DFT results

At the rev-vdW-DF2 level, P_Si in PtSi(011) (Si termination, depth 3.1 Å) (indexed with b < a < c) shows a P z-coordinate relative to the top atoms of the clean slab (positive towards vacuum) of -3.06 angstrom, a Δr(P) relative to the lattice site of 0.01 angstrom, a shortest P–Pt distance of 2.37 angstrom, an atoms-in-molecules (AIM) charge of phosphorus of 0.22 e and a largest atomic displacement in the host lattice of 0.04 angstrom.

At the RPBE//rev-vdW-DF2 level, the fragmentation of adsorbed COOH into CO and OH adspecies on Al-terminated RuAl(100) shows a forward activation barrier from the adsorbed reactant of 0.84 eV.

At the ωB97M-V//ωB97X-D3(BJ) level, the gas-phase dissociative electron attachment e⁻ + EtCp → C5H4 (SMILES [C]1C=CC=C1) + C2H5⁻ (parent molecule: ethylcyclopentadienyl radical) (remark: not checked against measurements) shows an Eth (thermochemical, 0 K) of 4.70 eV.

According to ωB97M-V//ωB97X-D3(BJ), the gas-phase dissociation LaCl2(OiPr)⁻ → LaCl2⁻ + OiPr (remark: not checked against measurements) has a dissociation energy at 0 K of 4.75 eV.

At the r²SCAN level, RuAl(110)/3C-SiC(111) CSL heterointerface (Si-terminated SiC) with interstitial F (1 solute per 1.64 nm², 13:20 surface unit cell match, twist angle 16.1°, SiC strain 0.8% and -1.3%) (remark: not checked against measurements; an idealized interface, with no sites tried inside the SiC; the host has moments that may be an artifact) shows an energy to move a solute from an interstitial site in bulk RuAl to the RuAl fracture surface (negative if bound) of -4.42 eV.

According to optB88-vdW//rev-vdW-DF2, EtCpH* → EtCp* + H* on the Ir(211) surface (EtCpH: 1-ethylcyclopentadiene) (remark: the same calculation in rev-vdW-DF2 missed its lab check) has a forward activation barrier from the adsorbed reactant of 0.78 eV and a transition-state energy relative to the gas-phase reactant of -2.62 eV.

According to r²SCAN+rVV10, the reaction Si-H + H2O → Si-OH + H2 of one molecule with one Si-H bond in silicon (amorphous, hydrogenated, 10 at.% H, cell formula H12Si108) (at one 1.5 Å bond picked as typical, with the attacked Si bonded to 2 H and 2 Si, and the leaving H to 1 Si, in the product) (remark: a learned potential made the glass) has a Si(attacked)–O(molecule) distance of 1.66 angstrom.

According to PBEsol ΔSCF on r²SCAN+rVV10 geometries, a C atom (bonded to H and 2 C) of intact adsorbed acetylacetone (enol) on amorphous Al2O3 surface with OH at an areal density of 7.2 nm⁻² (surface concentration Γ = 0.90 nm⁻²) (remark: not checked against measurements; one small patch, and a learned potential made the glass; the surface is metastable, as it has a lower form) has a C 1s binding energy shift relative to C bonded to H and 2 C in gas-phase acetylacetone of 0.19 eV.

At the PBEsol level, wurtzite GaN with Zn on 18.8% of the cation sites and compensating vacancies on 6.25% of the N sites (stress-free, one quasi-random Ga39Zn9N45 cell) (remark: not checked against measurements; the gap is narrow, which makes responses unsure) shows a √(C33^D/ρ) of 7.24 km/s.

According to PBEsol, oxygen vacancies in bixbyite In2O3 (neutral charge state) (remark: a lower structure may have been missed; this charge state may not be the stable one) has a separation between the vacancy site and its nearest In neighbour of 2.16 angstrom, a distance of the 2nd closest In atom from the vacancy site of 2.26 angstrom, a separation between the vacant lattice site and its 3rd nearest indium atom of 2.32 angstrom, a vacancy–In distance (4th nearest In atom) of 2.35 angstrom and an oxygen–vacancy separation for the 2 closest oxygen atoms of 2.68 angstrom.

At the r²SCAN+rVV10 level, the reaction Mg(NH2)* + Cl* + NH3(g) → Mg(NH2)2* + HCl(g) at a top Mg atom (originally bonded to 5 Cl) on (10-14) MgCl2 (1.56 nm² supercell) (remark: not checked against measurements) shows a ligand-uptake reaction energy of 1.09 eV.

At the ωB97X-D3(BJ) level, gaseous Cu(NMe2) (name: (dimethylamido)copper) shows a Hirshfeld charge on Cu of 0.38 e and a Hirshfeld charge on the NMe2 ligand of -0.38 e.

According to PBEsol on r²SCAN+rVV10 geometries, Sr2TiO4 (Ruddlesden-Popper) (epitaxial (001) film at -1% misfit strain, I4/mmm symmetry, axes referred to the undistorted Ruddlesden-Popper cell, a ≤ b) (remark: this method missed its lab check) has an optical dielectric constant along the a axis of 5.17, a high-frequency dielectric constant along b of 5.17 and a c-axis electronic dielectric constant of 4.80.

According to rev-vdW-DF2//r²SCAN+rVV10, the etch step HF(g) → F (on 1 Ga) + H (on 1 O) (HF splitting its H-F bond, starting over Ga and O) on adsorbate-free amorphous InGaZnO4 (1.16 nm² supercell) (remark: not checked against measurements; one patch of a glass that a learned potential made; other bonds change too) has a relative energy of the most energetically favourable product found for the same dissociation (separated reactants taken as zero, bonding possibly unlike that in the equation) of -1.49 eV.

At the HSE06 (relaxed in HSE06) level, an O vacancy in amorphous In-Ga-Zn oxide (In:Ga:Zn = 2:1:3) (mean over sites) (remark: a learned potential made the glass; not checked against measurements; the RPA puts such levels lower in energy; leaves out sites that trap nothing, so probably too deep for the whole film; some of its traps are shallow in r2SCAN, and may ionise in a larger cell) shows a (0/+2) charge transition level below the CBM of -0.24 eV, an energy separation EC − ET for the +2/0 transition, each charge state having made any downhill hop of -0.48 eV and an ε(+2/0) below the CBM, with both charge states at the same site of -0.02 eV.

According to HSE06, Sb on the Si site in GeSi3 in P-4m2, No. 115 (ordered alloy, host site 2g (neighbors: 2 × Si, 2 × Ge, ⟨d⟩ = 2.38 Å), μi = μi(pure element)) (remark: not checked against measurements) has a formation energy with the Fermi level at midgap of 0.57 eV, a thermodynamically stable charge state at EF = E_VBM + Eg/2 of 1 e and an E_form at the VBM (q = +1) of 0.11 eV.

At the HISS level, oxygen vacancy in amorphous Ga–Zn–O (Ga:Zn = 1:2) (mean over samples) (remark: a learned potential made the glass; not checked against measurements) shows a CTL (+2/0) depth from the CBM, most stable site at each charge of 0.42 eV.

According to r²SCAN with HSE06 band edges, interstitial Mn in wurtzite ZnO in P63mc (in the growth that favours it most, with chemical potentials relative to the elements of -0.68 eV for Mn) (remark: a lower state may be missing; not checked against measurements) has an E_form at the VBM (q = +2) of -1.85 eV and a formation energy with the Fermi level at midgap of 0.70 eV.

At the DD-r²SCAN level, Si on the Al site paired with B on the Al site in AlN (most favourable atomic arrangement for each defect charge) (remark: not checked against measurements) shows a defect relaxation volume for q = 0 of -7.5 Å^3, a biaxial strain coefficient of the formation energy, (001) plane, tensile strain positive, charge state q = 0 of 135 meV/%, a lowest slope of formation energy vs. tensile strain among defect orientations, uniaxial stress along [100], charge 0 of -7 meV/% and a maximum ∂E_form/∂ε over orientations, uniaxial tension along [100] with lateral relaxation, charge state 0 of 129 meV/%.

According to r²SCAN + T-matrix and Boltzmann transport, Al on the C site in zinc-blende SiC (q = +3, spin moment 2 μB, Al relaxed off-site into an interstitial-vacancy-like configuration, defect density 1e20 cm⁻³, without phonon-carrier scattering) (remark: this method missed its lab check on dopants that give free carriers; the defect's scattering is probably a little low; leaves out scattering by the defect's spin or reorientation; may not be converged in the phonon mesh) has a lattice thermal conductivity reduction at 300 K of 65 % and an excess thermal resistivity at 300 K of 3.6 m K/kW.

According to r²SCAN, an unsupported 2.41-nm-thick nanosheet with (100) faces, made of CoSi in P213, No. 198 (projected on atom-centered spheres, at 300 K, transport along the better-conducting in-plane <100> axis, 44 atomic layers thick, two Co/Si surfaces each cut 0.87 Å above the adjacent Co/Si layer) (remark: magnetic here, unlike the bulk, perhaps spuriously; functionals differ widely on its moments) has a ballistic conductance projected onto layer 31 from the top (Si), normalised to the total of 0.2 %, a ballistic conductance projected onto layer 32 from the top (Co), normalised to the total of 2.8 %, a ballistic conductance projected onto layer 33 from the top (Co), normalised to the total of 4.7 %, a ballistic conductance projected onto layer 34 from the top (Si), normalised to the total of 0.3 %, a ballistic conductance projected onto layer 35 from the top (Si), normalised to the total of 0.3 % and a ballistic conductance projected onto layer 36 from the top (Co), normalised to the total of 5.7 %.

At the r²SCAN+rVV10 level, hydroxylated monoclinic HfO2(001), with 7.6 bridging OH per nm², after adsorbing 1.9 HCl per nm² (1.05 nm² cell) shows an average Bader charge on added H atoms coordinated to 1 O of 0.62 e and a mean H-O bond length for added H bonded to 1 O of 0.966 angstrom.

At the r²SCAN+rVV10 level, w-InN with a 180° domain wall on (10-10) (IDB* zigzag inversion domain boundary, -2% biaxial strain perpendicular to the c axis) (remark: not checked against measurements; one structure has almost no gap) shows a domain wall formation energy (DWE) of 252.4 mJ/m² and an energy barrier for domain-wall motion by one step, per unit area of 458.4 mJ/m².

At the transition-state theory on optB88-vdW//r²SCAN+rVV10 level, (ethylcyclopentadienyl)(pyrrolyl)ruthenium adsorbed on a full inhibitor layer of butanethiol (bound by BuSH → C4H9S* + ½ H2; 5.7 per nm²) on clean Ru(0001) surface (surface cell area 1.57 nm²) (remark: not checked against measurements; with estimated vibrations) shows a log10 of the molecular desorption rate constant in s⁻¹ at 150 °C of 11.1 and a log10 of the molecular desorption rate constant in s⁻¹ at 250 °C of 12.4.

At the rev-vdW-DF2 level, OH on the bare NiAl(110) surface (associative (non-dissociative) adsorption at 1.08 nm⁻²) shows a length of the shortest adsorbate-to-surface O-Al bond of 1.94 angstrom.

At the optB88-vdW//rev-vdW-DF2 level, CoSi2(111), Si-terminated: cyclo[CCCHCHCH]* → CHCHCHCC* (remark: the same calculation in rev-vdW-DF2 missed its lab check) shows a forward activation barrier from the adsorbed reactant of 1.52 eV.

According to r²SCAN, substitutional titanium (Ti_In) with additional hydrogen near the a-HfO2/a-In3GaZn2O8 heterointerface (3.1 Å from interface 1 on the amorphous In3GaZn2O8 side) (remark: one site in one model; shallow levels aren't counted) has a stable charge state across the a-In3GaZn2O8 band gap of 2 e.

According to HSE06, a Si dangling bond (backed by three O) with added OH near the interface of SiO2 on the polar faces of 4H-SiC (4.6 Å from interface 1 on the amorphous SiO2 side, Si-face (0001) 4H-SiC/SiO2 interface) (remark: one site in one model; shallow levels aren't counted; a lower structure may be missing) has a charge state stable throughout the bandgap of 4H-SiC of 0.00 e.

At the HSE06 on r²SCAN+rVV10 geometries level, wurtzite GaN with Lu on 16.7% of the cation sites ((0001) film at -3% biaxial strain, one quasi-random Ga40Lu8N48 cell, uniform polarization reversal through the layered hexagonal structure) shows a calculated band gap Eg (at the transition state) of 2.45 eV.

According to r²SCAN+rVV10, a nonpolar o-phase (Pbcn) ZrO2 (111) film with 4 layers of metal ions and vacuum on both sides (indexed with a = 5.0 Å, b = 5.6 Å, c = 5.2 Å, no adsorbates) (remark: not checked against measurements; the Pbcn crystal isn't quite a minimum; it may have no barrier to the lower form; only metastable) has a specific surface energy (mean of both faces) of 1.53 J/m2, an energy with respect to the bulk monoclinic (P21/c) phase of 719.7 meV per cation, a relative energy (vs. this slab's lowest-energy structure found) of 82 meV per cation and a magnitude of the vacuum-level offset between the two faces of 0.00 eV.

According to HSE06 on r²SCAN+rVV10 geometries, lutetium-doped ZrO2 in the polar Pca2_1 phase, Lu on 12.5% of cation sites with compensating V_O on 3.12% of O sites (cell and ions relaxed to zero stress, single Zr28Lu4O62 SQS cell) (remark: not checked against measurements) has a calculated band gap Eg (counting any defect levels) of 5.16 eV.

According to ωB97X-D3(BJ), TiF4 + CH3 → TiF3 + CH3F (abstraction, gas phase) has a Ti–F bond distance (reacting bond, first reactant) of 1.74 angstrom, a Ti–F Mayer bond order in the first reactant (reacting bond) of 0.98 and a Ti Hirshfeld charge (first reactant) of 0.84 e.